Simulation summary

InAlO₃ [Pna2₁], hydrogen in an interstitial position / r2SCAN, against HSE06's band edges / E_f(H_i⁺) at the VBM referenced to H₂(g) -2.60 eV
orthorhombic NaTaO3 [Pnma], interstitial H / r2SCAN, against HSE06's band edges / E_f(H_i⁺) at the VBM referenced to H₂(g) -2.09 eV
stannite Cu2HgGeS4 [I-42m], interstitial H / r2SCAN, against HSE06's band edges / E_f(H_i⁺) at the VBM referenced to H₂(g) 0.81 eV
Y3ScO6 [Ia-3], interstitial H / r2SCAN, against HSE06's band edges / E_f(H_i⁺) at the VBM referenced to H₂(g) -2.02 eV
MgZnO2 [P4/mmm], interstitial H / r2SCAN, against HSE06's band edges / E_f(H_i⁺) at the VBM referenced to H₂(g) -0.14 eV